Calculated properties

a shorted capacitor of tetragonal (P4mm) PbZr0.5Ti0.5O3 (001) between VN(001) electrodes, 17 cation planes thick, ending in (Zr,Ti)O2, ordered alloy, rock-salt VN strained to fit the film, abrupt single-domain model, at the interface that the polarization points toward; r²SCAN+rVV10 (remark: not checked against measurements); areal density of O(film)–V(electrode) contacts 12.6 per nm²; minimum distance between O in the film and V in the electrode 2.18 Å; average O(film)–V(electrode) contact distance 2.18 Å; areal density of Ti(film)–V(electrode) contacts 12.6 per nm²; minimum distance between Ti in the film and V in the electrode 2.78 Å; average Ti(film)–V(electrode) contact distance 2.78 Å